formula	symmetry	system	functional	remark	result
fluorinated monoclinic HfO2(-111), with 18.3 F per nm²	-	ligand transfer F* + Htfac → tfac* + HF (tfac = trifluoroacetylacetonate), which hands tfac to a top Hf atom (originally bonded to 5 F and 3 O), 1.31 nm² cell	HSE06-D3(BJ)//r2SCAN+rVV10	not checked against measurements; the starting site has a lower form; the surface is metastable, as it has a lower form	adsorption energy before reaction (negative if bound) -1.03 eV; reaction energy (from the separated reactants to the separated products) -0.40 eV; reaction energy (from the separated reactants to the adsorbed products, before desorption) 0.53 eV
the reaction RhCl(PF3)2* → Rh(PF3)2* + Cl* on Rh(111) precovered with 11.4 Al per nm²	-	1.57 nm² cell	harmonic transition-state theory on RPBE//rev-vdW-DF2	the surface itself rearranges; counts from the reactant's rearranged layer; the top may be too high, as its layer is in a higher form than the reactant's; the search may have missed a lower arrangement of the layer; may be too fast, as any rise to the separated fragments isn't counted	log10 of the reaction probability per collision from the gas (300 °C) 0.0
MgO	Fm-3m	Os on Mg's site, charge +2, spin 1, about D4h symmetry	DD-PBE0 on HSE06 geometries	-	net spin on all the Mg atoms 0.01 electrons; net spin on all the O atoms 0.47 electrons; net spin on all the Os atoms 1.51 electrons
the aqueous cleavage of the Sn-O bond of Sn(CH3)(OH)2-OSn(OH)2CH3 (a cluster model of a tin-oxo resist) by water	-	3 further explicit waters, in pure water, hydrolysis	LC-ωPBE-D3(BJ)/SMD//B3LYP-D4	this method missed its lab check; includes the metal's uptake of water; the metal may hold too few waters; forms with a further bridge, which can be much lower, were left out	Gibbs energy of the reactant complex relative to the separated reactants (25 °C) -13.1 kJ/mol; Gibbs energy of the transition state relative to the separated reactants (Sn-O breaks, 25 °C) 7.5 kJ/mol; Gibbs energy of the product complex relative to the separated reactants (25 °C) -4.9 kJ/mol
alpha-alumina	-	Y–Y complex (Y<sub>Al</sub>–Y<sub>Al</sub>), charge +1, spin 1/2, about C1 symmetry, nucleus: Y with 9 O at 2.03 to 2.88 Å, part of the defect, 2.51 Å from the atom with the most spin	PBEsol on HSE06 geometries	the isotropic part lacks core polarization	isotropic ⁸⁹Y hyperfine coupling a 4.46 MHz; axial ⁸⁹Y hyperfine coupling b (A∥ = a + 2b) -1.40 MHz
gas-phase oxidative addition Rh(MeCp) + CH3OH → RhH(CH3O)(MeCp)	-	-	PBE0-D3(BJ)//ωB97X-D3(BJ)	the same calculation in ωB97M-V missed its lab check on transition metals' reaction enthalpies	reaction enthalpy at 298 K -112.1 kJ/mol
IrCp(CO)2 adsorbed on Ir(100)	-	-	rev-vdW-DF2	this method missed its lab check; an adsorbate's ring lies on the surface, and has nearly left its metal	adsorption energy (negative if bound) -4.70 eV; formation energy (against Ir(s), CH4(g), H2O(g) and H2(g)) 5.63 eV
sphalerite-type GaN with Mg and Ge occupying 12.5% and 12.5% of the cation sublattice, respectively	-	stress-free, one quasi-random Ga36Mg6Ge6N48 cell	r²SCAN	not checked against measurements	energy relative to the wurtzite phase -10.0 meV per formula unit